1. LiZrGa [P4/nmm]: the RPA on a second structure type (on r²SCAN's orbitals) ΔE_RPA (half-Heusler) 309 meV atom⁻¹, abs(ΔE_RPA) relative to the half-Heusler phase 309 meV atom⁻¹